| crystal | space group | case | functional | result | experiment |
|---|---|---|---|---|---|
| orthorhombic ScRh2PdB | Pmma, no. 51 | - | DFT (r2SCAN) | net magnetization 0.00 Bohr magnetons per atom | - |
| monoclinic NaFeIr2O8 | P2/c, no. 13 | - | hybrid DFT (HSE06) | formation energy from the elements -0.89 eV per atom | - |
| RbSb2O3Br | Fmm2 | element: Sb | r2SCAN+rVV10 | range of ¹²¹Sb isomer shifts across sites 0.00 mm/s; quadrupolar coupling at the ¹²¹Sb nucleus 14.58 mm/s | - |
| monoclinic Rb3GeSe3 | C2/m, no. 12 | - | r2SCAN+rVV10 | formation energy from the elements -1.17 eV per atom | - |
| NbPS | Immm | - | hybrid DFT (HSE06) | net magnetization 0.00 Bohr magnetons per atom | - |
| tetragonal B2O2S | I4_1, no. 80 | - | DFT (PBE) | formation energy from the elements -1.67 eV per atom | - |
| NaYSi2O4(OH)4 | P21 | - | r2SCAN+rVV10 | net magnetization 0.00 Bohr magnetons per atom | - |
| monoclinic Rb3Bi2Br9 | C2, no. 5 | - | r2SCAN+rVV10 | mass per unit volume 4.57 g cm⁻³; cohesive energy (E_coh) 2.81 eV per atom | Rb3Bi2Br9 (phase not stated): density = 4.51 g/cm³ (single crystal) |
| monoclinic NaBO2 (sodium metaborate) | P2_1/c, no. 14 | - | hybrid DFT (HSE06) | calculated energy gap 6.99 eV | - |
| rhombohedral Cs12Cr5O16F7 | R3, no. 146 | - | hybrid DFT (HSE06) | calculated lowest direct bandgap 4.41 eV; mass per unit volume 3.80 g cm⁻³ | - |
| NaScSe2 | P21/m | - | DFT (r2SCAN) | volume 22.9 A^3/atom | - |
| CrRu2Ir5 | Cmmm | - | DFT (PBE) | B0 315 GPa | - |
| monoclinic SrMgVN3 | P2_1/c, no. 14 | - | DFT (r2SCAN) | mass per unit volume 3.97 g cm⁻³; energy relative to competing phases 30 meV per atom; cohesive energy (E_coh) 4.98 eV per atom | - |
| orthorhombic Li3RhIn2 | Cmmm, no. 65 | - | DFT (r2SCAN) | volume 17.1 A^3/atom | - |
| CoFeMoO6 | P42nm | - | r2SCAN+rVV10 | formation energy from the elements -1.74 eV per atom | - |
| c-sodium tetraselenophosphate | - | - | r2SCAN+rVV10 | mass per unit volume 3.64 g cm⁻³; energy relative to competing phases -24 meV per atom; cohesive energy (E_coh) 3.12 eV per atom | - |
| rhombohedral FeMo(SO4)3 | R-3, no. 148 | - | DFT (r2SCAN) | mass per unit volume 3.21 g cm⁻³; energy relative to competing phases 17 meV per atom; cohesive energy (E_coh) 4.65 eV per atom | - |
| orthorhombic ZrNi2Be | Cmcm, no. 63 | - | the learned potential PET-OMATPES, at its own relaxed structure and not DFT's | V0 (MLIP-relaxed structure) 12.41 A^3/atom; E_f (MLIP energies, MLIP-relaxed geometries) -0.469 eV per atom; formation energy with respect to competing phases, with relaxations and energies from the same ML interatomic potential -7 meV per atom | - |
| monoclinic Ca2Pt2AlH2 | C2/c, no. 15 | no spin | DFT (r2SCAN) | volume 18.6 A^3/atom | - |
| trigonal CsAu3P2H2 | P-3m1, no. 164 | - | r2SCAN+rVV10 | volume 24.8 A^3/atom | - |
| orthorhombic Sc2RhPtGe2 | Pnma, no. 62 | - | DFT (r2SCAN) | volume 17.2 A^3/atom | - |
| tetragonal KTaCl6 (potassium hexachlorotantalate(V)) | I-4, no. 82 | - | r2SCAN+rVV10 | formation energy from the elements -1.85 eV per atom | - |
| CsNpO4 | P4/mmm | - | DFT (r2SCAN) | mass per unit volume 6.31 g cm⁻³; energy relative to competing phases 26 meV per atom; cohesive energy (E_coh) 5.35 eV per atom | - |
| cubic K4MgTe3O12 | Im-3m, no. 229 | - | DFT (r2SCAN) | volume 12.5 A^3/atom | - |